DFT results

Calculations on orthorhombic Hf1 N3 Sc2 (Immm, orthorhombic) with r2SCAN meta-GGA yield a ρ_calc of 7.532 g/cm^3, a nearest-neighbor distance averaged over all atoms of 2.238 angstrom, an a of 3.186 angstrom, a unit-cell edge length b of 4.493 angstrom, a c-axis lattice parameter of 9.561 angstrom and a Hf-site bond length averaged over the 6 nearest neighbours of 2.235 angstrom.
Calculations on orthorhombic Cu2 S2 Se2 Sn1 Zn1 (Cmm2, orthorhombic) with r2SCAN meta-GGA yield a ρ_calc of 5.173 g/cm^3, a nearest-neighbor distance averaged over all atoms of 2.353 angstrom, an a of 7.795 angstrom, a unit-cell edge length b of 7.880 angstrom, a c-axis lattice parameter of 5.573 angstrom and a mean bond length at the S site for 4-fold coordination of 2.350 angstrom.
With r2SCAN meta-GGA, we obtain for tetragonal Ti1 Zn1 Zr1 (I4mm, tetragonal) a ρ_calc of 6.203 g/cm^3, a nearest-neighbor distance averaged over all atoms of 2.803 angstrom, an a of 3.165 angstrom, a c-axis lattice parameter of 10.93 angstrom and a Zn-site bond length averaged over the 13 nearest neighbours of 2.994 angstrom.
Calculations on cubic H6 K1 Rh1 Sr1 (F-43m, cubic) (+3% (110) biaxial strain) with r2SCAN meta-GGA yield a ρ_calc of 3.253 g/cm^3, a nearest-neighbor distance averaged over all atoms of 1.895 angstrom, a d_min(K–first shell) of 2.709 angstrom, a longest K bond length in the first coordination shell of 2.829 angstrom and a relative change in the (110) interplanar spacing of -1.885 %.
Calculations on rhombohedral Hg1 Se1 Te3 Zn3 (R3m, rhombohedral) with r2SCAN meta-GGA yield a ρ_calc of 6.211 g/cm^3, a nearest-neighbor distance averaged over all atoms of 2.604 angstrom, an a of 4.321 angstrom, a c-axis lattice parameter of 42.59 angstrom and a Se-site bond length averaged over the 4 nearest neighbours of 2.552 angstrom.
Calculations on rhombohedral Na1 Rh1 Te2 (R-3m, rhombohedral) with r2SCAN meta-GGA yield a ρ_calc of 6.249 g/cm^3, a nearest-neighbor distance averaged over all atoms of 2.826 angstrom, an a of 4.038 angstrom, a c-axis lattice parameter of 21.51 angstrom and a Na-site bond length averaged over the 6 nearest neighbours of 3.237 angstrom.
With r2SCAN meta-GGA, we obtain for trigonal Al2 N2 Ru1 Ti3 (P3m1, trigonal) a ρ_calc of 5.181 g/cm^3, a nearest-neighbor distance averaged over all atoms of 2.242 angstrom, an a of 3.029 angstrom, a c-axis lattice parameter of 13.18 angstrom and a Ru-site bond length averaged over the 3 nearest neighbours of 2.040 angstrom.
With r2SCAN meta-GGA, we obtain for orthorhombic Al1 As3 In3 Sb1 (Pmm2, orthorhombic) a ρ_calc of 5.244 g/cm^3, a nearest-neighbor distance averaged over all atoms of 2.588 angstrom, an a of 4.313 angstrom, a unit-cell edge length b of 8.660 angstrom, a c-axis lattice parameter of 6.087 angstrom and an Al-site bond length averaged over the 4 nearest neighbours of 2.503 angstrom.